Computed values

dipalladium silicide (Pd$_{2}$Si) [#189], Re impurity, rich limits from the elemental reference phases or the onset of spontaneous vacancy formation, neglecting secondary compound phases; DFT (r2SCAN) (remark: this method missed its lab check); equilibrium activation energy of diffusion by Pd vacancies, from its most stable site (Pd-rich): 2.78 eV; equilibrium activation energy of diffusion by Pd vacancies, from its most stable site (Si-rich): 1.74 eV